Simulation summary

## Y6PtTe3S2 (C2/m), Br substituting for S, 1 in 8
DFT (r2SCAN) results
DOS within ~0.4 eV of EF: 0.412 states/eV per atom